Simulation summary

Compound & System & Method & Remark & Stable charge state q for any E$_{F}$ in the a-InGaZnO$_{4}$ gap [e] \\
\hline
tungsten substituting for gallium near the interface of amorphous SiO$_{2}$ on amorphous InGaZnO$_{4}$, model 2 & 2.5 Å deep in a-InGaZnO$_{4}$, measured from interface 1 & HSE06 hybrid DFT & one site in one model; shallow levels aren't counted; includes a wider rearrangement of the stack & 3 \\
O vacancy near the amorphous HfO$_{2}$/amorphous InGaZnO$_{4}$ interface & at a depth of 0.9 Å in amorphous InGaZnO$_{4}$ from interface 2, with 2 Ga and 1 Hf nearest neighbors & r2SCAN meta-GGA & one site in one model; shallow levels aren't counted; a nearby site is lower; a lower state of another sort isn't counted; a lower structure may be missing & 2 \\
In substituting for Al near the a-Al$_{2}$O$_{3}$/a-InGaZnO$_{4}$ interface & site in the amorphous Al$_{2}$O$_{3}$ film, 0.8 Å off interface 1, CN = 4 (O) & HSE06 hybrid DFT & one site in one model; shallow levels aren't counted & 0.00 \\